Simulation summary

DFT-r2SCAN gives MoTe2 (Pa-3) (at 1.5 GPa) an electronic density of states near the Fermi level (within about 0.4 eV) of 0.292 states/eV per atom, a spin polarization near the Fermi level of -85.82 % and a largest single-site spin moment (m_max) of 2.033 μ_B.